First-principles data

DFT-PBE predicts that the Ti-Ta-Co compound TiTa₃Co₈ (space group #115) (remark: doubtful: it includes the strain energy of another functional's geometry) has an energy of formation of -0.22 eV per atom.

SevenNet-0 (machine-learned potential) gives the Nb-Ru compound NbRu (space group #166) an energy of formation of -0.05 eV per atom.

DFT-r2SCAN predicts that potassium scandium iridium oxide (KScIrO₄) (space group #107) (remark: doubtful: it includes the strain energy of another functional's geometry) has an energy of formation of -1.79 eV per atom.

PET-OMat-S (machine-learned potential) gives molybdenum zirconium vanadium silicide (MoZrV₂Si₄) (space group #25) an energy of formation of -0.29 eV per atom.

PBE+D3(BJ) gives TaW2MoS8 (space group Pmm2) an energy of formation of -1.01 eV per atom.

RPBE+D3 predicts that BiNa₂O₄Sb (space group #5) (C2 ordered phase, 67% dissimilar pairs) (remark: doubtful: it includes the strain energy of another functional's geometry) has an energy of formation of -1.45 eV per atom.

MS2 gives Sr2PbHfO6 (space group Fm-3m) (remark: doubtful: it includes the strain energy of another functional's geometry) an energy of formation of -2.65 eV per atom.

DFT-PBEsol predicts that Ge₃Se₄Sn (space group #8) has an energy of formation of -0.30 eV per atom.

DFT-PBE gives lithium tungsten oxide (LiWO₃) (space group #167) an energy of formation of -2.11 eV per atom.

DFT-PBEsol predicts that manganese cobalt nickel germanide (Mn₂CoNiGe₂) (space group #187) has an energy of formation of -0.23 eV per atom.

DFT-PBE gives AuB₂LiSi₂ (space group #164) an energy of formation of 0.19 eV per atom.

MACE-MPA-0+D3(BJ) (machine-learned potential) predicts that zinc copper tin oxide (ZnCuSn₂O₆) (space group #8) (remark: doubtful: it relaxed to a cell whose proportions differ from the given one's by over 8%) has an energy of formation of -1.49 eV per atom.

DFT-PBE gives Hg2PCl (space group R3m) an energy of formation of -0.15 eV per atom.

DFT-PBEsol gives A15 Cr3Pt (space group Pm-3n) (started as Pm-3n) an energy of formation of -0.02 eV per atom.

AM05 gives Ba2BiNbO6 (space group Pmm2) (remark: doubtful: it includes the strain energy of another functional's geometry) an energy of formation of -2.34 eV per atom.

SevenNet-l3i5 (machine-learned potential) gives Ag₂AsAuO₄ (space group #121) an energy of formation of -0.45 eV per atom.